Computed values

At the r2SCAN level, AgW2 in No. 65 shows a formation energy from the elements of 0.61 eV/atom.
According to LDA, Si2TaTi in No. 65 has a formation energy from the elements of -0.45 eV/atom.
According to PET-OMat-S (machine-learned potential), L12-ordered AgAu3 has a formation energy from the elements of -0.06 eV/atom.
At the MS2 level, Re2Al in I4/mmm shows a formation energy from the elements of -0.26 eV/atom.
According to PBEsol, NbSb2Ta in No. 7 has a formation energy from the elements of -0.11 eV/atom.
At the PBE+U level, Cu2Gd3NdSi6 in No. 191 shows a formation energy from the elements of -0.71 eV/atom.
According to PBE, Hg6S3SeTe2 in No. 157 has a formation energy from the elements of -0.13 eV/atom.
According to rev-vdW-DF2, CSn in No. 44 has a formation energy from the elements of 1.00 eV/atom.